formula; space group; system; functional; remark; isotropic ²⁹Si hyperfine coupling a [MHz]; axial ²⁹Si hyperfine coupling b (A∥ = a + 2b) [MHz]
diamond cubic Si; Fd-3m; interstitial Y, charge +1, spin 1, about C3v symmetry, nucleus: Si with 4 Si at 2.35 to 2.36 Å, 5.99 Å from the atom with the most spin, mean of 3 alike; DD-PBE0 on HSE06 geometries; "the ground state is unsure; the isotropic part lacks core polarization"; -10.5; -0.19
alpha-quartz SiO2; P3221; Pb on Si's site, charge +1, spin 1/2, about C1 symmetry, nucleus: Si with 4 O at 1.60 to 1.64 Å, 3.79 Å from the atom with the most spin; DFT-HSE06; "HSE06, which gave the structure, may spread the hole too far; the isotropic part lacks core polarization"; 3.50; -0.39
4H-SiC; -; missing carbon atom, 4H polytype, charge -1, spin 1/2, on the quasi-cubic site of C, about Cs symmetry, nucleus: Si with 3 C at 1.95 to 2.07 Å and 1 Si at 2.55 Å, 2.77 Å from the atom with the most spin; DD-PBE0 on HSE06 geometries; "rough, as it's sensitive to the k-mesh; the isotropic part lacks core polarization"; 13.0; -3.50
zinc-blende Si0.5Ge0.5; -; iron interstitial, an ordered alloy, charge 0, spin 1, about Td symmetry, nucleus: Si with 4 Ge at 2.40 Å, 8.2 Å from the atom with the most spin, mean of 24 alike; DFT-HSE06; the isotropic part lacks core polarization; 1.02; -0.06
β-Si3N4; -; missing silicon atom adjacent to the oxygen interstitial, charge +3, spin 1/2, about C1 symmetry, nucleus: Si with 4 N at 1.72 to 1.83 Å, 2.74 Å from the atom with the most spin; r²SCAN on HSE06 geometries; the isotropic part lacks core polarization; -20.9; -2.77
Si2N2O; Cmc21; vacancy of Si, charge +1, spin 1/2, about C1 symmetry, nucleus: Si with 1 O at 1.62 Å and 3 N at 1.72 to 1.73 Å, 3.42 Å from the atom with the most spin; DD-PBE0 on HSE06 geometries; "the state is in doubt; the isotropic part lacks core polarization"; 6.84; -0.28